DFT results

With r²SCAN+rVV10, we obtain for Rh_5/TaC(100) (clean surface) (lowest-energy structure found, unreacted with the surface) (remark: this method missed its lab check; a larger cell may hold a lower, longer shape) an energy gain per atom on clustering of isolated adatoms (positive if clustering is favorable) of 0.49 eV, an energy to remove one atom from the cluster as an isolated adatom of 0.58 eV, a formation energy per atom with respect to bulk metal of 0.57 eV, a mean adsorption energy per atom relative to free atoms (positive = exothermic) of 5.22 eV and a fragmentation energy into adsorbed clusters of 3 and 2 atoms of 0.50 eV.

With r²SCAN+rVV10, we obtain for a 5-atom Ni cluster on clean beta-phase Si₃N₄(0001) (lowest-energy structure found, unreacted with the surface) (remark: this method missed its lab check; the surface is metastable, as it has a lower form) an energy gain per atom on clustering of isolated adatoms (positive if clustering is favorable) of 0.04 eV, a formation energy per atom with respect to bulk metal of 0.35 eV, a mean adsorption energy per atom relative to free atoms (positive = exothermic) of 4.50 eV and a fragmentation energy into adsorbed clusters of 3 and 2 atoms of -0.24 eV.

With rev-vdW-DF2, we obtain for Mo_5/CH₃–Si(111) (one CH₃ on each top-layer Si atom) (lowest-energy structure found, unreacted with the surface) (remark: the same calculation in r2SCAN+rVV10 missed its lab check; an atom lies within the surface; includes the cost of raising sunken adatoms to the surface; rests on an intact structure that is metastable against reacting with the surface) an energy gain per atom on clustering of isolated adatoms (positive if clustering is favorable) of 0.91 eV.

Calculations on a 6-atom Ta cluster on bare tetragonal W2N(001), of the β-Mo2N type (lowest form found, unreacted with the surface) with GGA-PBEsol (remark: the same calculation in r2SCAN+rVV10 missed its lab check; a larger cell may hold a lower, longer shape; rests on an intact structure that is metastable against reacting with the surface; the surface is metastable, as it has a lower form) yield an energy gain per atom on clustering of isolated adatoms (positive if clustering is favorable) of 0.81 eV, an energy to remove one atom from the cluster as an isolated adatom of 0.98 eV, a formation energy per atom with respect to bulk metal of 0.79 eV, a mean adsorption energy per atom relative to free atoms (positive = exothermic) of 8.15 eV, a fragmentation energy into adsorbed clusters of 4 and 2 atoms of 1.44 eV and a fragmentation energy into adsorbed clusters of 3 and 3 atoms of 1.96 eV.

With HSE06+D3(BJ)//r²SCAN+rVV10, we obtain for a 4-atom Bi cluster on bare α-Al2O3(0001) (lowest form found, unreacted with the surface) (remark: the same calculation in r2SCAN+rVV10 missed its lab check) an energy gain per atom on clustering of isolated adatoms (positive if clustering is favorable) of 1.47 eV, a mean adsorption energy per atom relative to free atoms (positive = exothermic) of 2.52 eV and a fragmentation energy into adsorbed clusters of 2 and 2 atoms of 1.80 eV.

Calculations on Sn ad-cluster of 5 atoms on Ti(0001) (lowest-energy structure found, unreacted with the surface) with r²SCAN+rVV10 (remark: this method missed its lab check; the slab's magnetism may be an artefact) yield an energy gain per atom on clustering of isolated adatoms (positive if clustering is favorable) of 0.11 eV, an energy to remove one atom from the cluster as an isolated adatom of 0.11 eV, a mean adsorption energy per atom relative to free atoms (positive = exothermic) of 4.43 eV and a fragmentation energy into adsorbed clusters of 3 and 2 atoms of 0.01 eV.

Calculations on a 5-atom Al nanocluster on the (0001) face of 4H-SiC, with one hydrogen atom bound to each outermost silicon atom (lowest-energy structure found, unreacted with the surface) with r²SCAN+rVV10 (remark: this method missed its lab check; a larger cell may hold a lower, longer shape; rests on an intact structure that is metastable against reacting with the surface) yield an energy gain per atom on clustering of isolated adatoms (positive if clustering is favorable) of 1.65 eV, an energy to remove one atom from the cluster as an isolated adatom of 2.44 eV, a formation energy per atom with respect to bulk metal of 1.79 eV, a mean adsorption energy per atom relative to free atoms (positive = exothermic) of 1.95 eV and a fragmentation energy into adsorbed clusters of 3 and 2 atoms of 3.11 eV.

With r²SCAN+rVV10, we obtain for Al_5 cluster on the clean W-terminated WC(0001) surface (lowest-energy structure found, unreacted with the surface) (remark: this method missed its lab check; a larger cell may hold a lower, longer shape) an energy gain per atom on clustering of isolated adatoms (positive if clustering is favorable) of 0.99 eV, an energy to remove one atom from the cluster as an isolated adatom of 1.25 eV, a formation energy per atom with respect to bulk metal of -0.65 eV, a mean adsorption energy per atom relative to free atoms (positive = exothermic) of 4.39 eV and a fragmentation energy into adsorbed clusters of 3 and 2 atoms of 1.31 eV.

Calculations on Ru ad-cluster of 2 atoms on Cu(111) (lowest-energy structure found, unreacted with the surface) with r²SCAN+rVV10 (remark: this method missed its lab check) yield an energy gain per atom on clustering of isolated adatoms (positive if clustering is favorable) of 0.68 eV, an energy to remove one atom from the cluster as an isolated adatom of 1.36 eV, a formation energy per atom with respect to bulk metal of 2.54 eV and a mean adsorption energy per atom relative to free atoms (positive = exothermic) of 4.13 eV.

Calculations on a cluster of 4 Zn atoms on a WSe₂ monolayer (lowest-energy structure found, unreacted with the surface) with HSE06+D3(BJ)//r²SCAN+rVV10 (remark: the same calculation in r2SCAN+rVV10 missed its lab check) yield an energy gain per atom on clustering of isolated adatoms (positive if clustering is favorable) of 0.05 eV, a mean adsorption energy per atom relative to free atoms (positive = exothermic) of 0.48 eV and a fragmentation energy into adsorbed clusters of 2 and 2 atoms of 0.42 eV.

Calculations on Ti_3/InP(110) (clean surface) (energetically lowest form found, including reactive binding to the surface) with rev-vdW-DF2 (remark: the same calculation in r2SCAN+rVV10 missed its lab check; may include a change of the surface itself; an atom lies within the surface; it reacts with the surface, and a lower structure may well be missing) yield an energy gain per atom on clustering of isolated adatoms (positive if clustering is favorable) of 0.80 eV, a formation energy per atom with respect to bulk metal of -0.20 eV and a mean adsorption energy per atom relative to free atoms (positive = exothermic) of 5.58 eV.

Calculations on a 6-atom Ir cluster on Ir(111) (lowest form found, unreacted with the surface) with r²SCAN+rVV10 (remark: this method missed its lab check) yield an energy gain per atom on clustering of isolated adatoms (positive if clustering is favorable) of 1.04 eV, a formation energy per atom with respect to bulk metal of 1.12 eV, a mean adsorption energy per atom relative to free atoms (positive = exothermic) of 6.46 eV and a fragmentation energy into adsorbed clusters of 3 and 3 atoms of 2.35 eV.